With r2SCAN+rVV10//rev-vdW-DF2, we obtain for cyclo[C(CH2CH3)CH2CH2CHCH]* splitting into EtCpH* and H* on (100)-oriented Ir (EtCpH: 1-ethylcyclopentadiene) (remark: not checked against measurements) a reaction energy at infinite separation of the adsorbed species of -0.98 eV. Calculations on the reaction SiH3Cl* → SiH3* + Cl* on Co/Si-terminated CoSi(100) precovered with 1.9 (Cp) per nm² (1.56 nm² cell) with rev-vdW-DF2 (remark: not checked against measurements; it may split as it lands) yield a reaction energy at infinite separation of the adsorbed species of -0.09 eV. Calculations on the reaction S-S + CH3OH → S-OCH3 + H-S of one molecule with one S-S bond in GeS2 in non-crystalline form (representative site, S–S bond 2.05 Å, attacked S bound to 1 S and 1 Ge, leaving S bound to 1 S and 1 Ge at 101° to the bond) with rev-vdW-DF2 on r2SCAN+rVV10 geometries (remark: the same calculation in r2SCAN+rVV10 missed its lab check on reaction energies; a learned potential made the glass) yield a Δ_rE relative to the infinitely separated molecule and glass, negative if exoergic of 0.72 eV. With optB88-vdW//rev-vdW-DF2, we obtain for the surface reaction NH3(ads) → NH2(ads) + H(ads) on Cp-covered Rh(211) (1.7 Cp nm⁻²) (in-plane cell area 1.78 nm²) (remark: not checked against measurements; the search may have missed a lower arrangement of the layer) a reaction energy at infinite separation of the adsorbed species of -0.47 eV.